Computed values

| Formula | Symmetry | System | Method | Remark | E<sub>form</sub> [eV] |
|---|---|---|---|---|---|
| ZrBi | P2<sub>1</sub>3 | point defect Zr<sub>i</sub><sup>×</sup>, 32-atom supercell, Zr-rich conditions | r2SCAN+D3(BJ)-ATM+SOC | doubtful: it includes the strain energy of another functional's geometry | 4.09 |
| Y<sub>3</sub>AgIn<sub>5</sub> | P31m | point defect v<sub>Y</sub><sup>×</sup>, 27-atom supercell, referenced to the pure elements | DFT-HSE06 | doubtful: it includes the strain energy of another functional's geometry | 2.49 |
| Au2InAl3 | P-4m2 | neutral Au interstitial, 24-atom cell, from the pure elements | DFT-PBEsol | - | 0.71 |
| Mg<sub>5</sub>Sn<sub>2</sub> | C2/c | point defect Mg<sub>Sn</sub><sup>×</sup>, 28-atom supercell, Mg-rich conditions | DFT (LDA) | doubtful: it includes the strain energy of another functional's geometry | 0.24 |
| Ge<sub>3</sub>Si | P3 | point defect v<sub>Si</sub><sup>×</sup> (site 3 of 3), 72-atom supercell, Ge-rich conditions | DFT-HSE06 | doubtful: it includes the strain energy of another functional's geometry | 3.09 |
| TiTaPt2Al4 | Pmm2 | neutral Ti vacancy, 32-atom cell, from the pure elements | r2SCAN+D3(BJ)-ATM | doubtful: it includes the strain energy of another functional's geometry | 1.54 |
| TiPdNiGa | F-43m | neutral Ni-on-Ti antisite, 32-atom cell, from the pure elements | DFT-PBEsol | - | 1.46 |
| AgCu<sub>2</sub> | Fd-3m | point defect v<sub>Ag</sub><sup>×</sup>, 24-atom supercell, Ag-rich conditions | BEEF-vdW | - | 1.22 |
| ZnGa2SSe3 | P1 | neutral Ga interstitial, 35-atom cell, from the pure elements | r2SCAN+rVV10 | - | 2.78 |
| MnFeB<sub>2</sub> | Amm2 | point defect Mn<sub>Fe</sub><sup>×</sup>, 24-atom supercell, referenced to the pure elements | r2SCAN+rVV10 | - | -0.41 |
| MgCoZn<sub>11</sub> | P-1 | point defect v<sub>Zn</sub><sup>×</sup> (next to 2 Co and 8 Zn), 26-atom supercell, referenced to the pure elements | MACE-MPA-0 (machine-learned potential) | - | 0.61 |
| NbMo3 | P4/mmm | neutral Nb vacancy, 32-atom cell, Nb-rich | PET-OMat-S (machine-learned potential) | - | 4.01 |
| Ta<sub>3</sub>W<sub>4</sub>Mo | R3 | point defect v<sub>Mo</sub><sup>×</sup>, 32-atom supercell, referenced to the pure elements | r2SCAN+rVV10 | - | 3.86 |
| HfTa<sub>2</sub>Si<sub>2</sub> | P4/mbm | point defect v<sub>Si</sub><sup>×</sup>, 40-atom supercell, referenced to the pure elements | DFT-HSE06 | doubtful: it includes the strain energy of another functional's geometry | 2.78 |
| TaW2SnS8 | P3m1 | neutral Ta-on-W antisite (site 2 of 2), 36-atom cell, from the pure elements | r2SCAN+SOC | doubtful: it includes the strain energy of another functional's geometry | -1.21 |
| TiTa<sub>2</sub>Ru<sub>6</sub>Al<sub>3</sub> | P-3m1 | point defect v<sub>Ru</sub><sup>×</sup> (next to 4 Al and 4 Ta), 36-atom supercell, referenced to the pure elements | DFT-HSE06 | doubtful: it includes the strain energy of another functional's geometry | 3.65 |